Simulation summary

Task: estimate the HSE12 result for Ge7C [Amm2] (+1.6% biaxial strain in the (001) plane).
Answer: density of states within about 0.2 eV of the Fermi level 0.046 states/eV per atom, energy relative to the unstrained cell 4.982 meV/atom and mean in-plane stress, positive in tension 2.434 GPa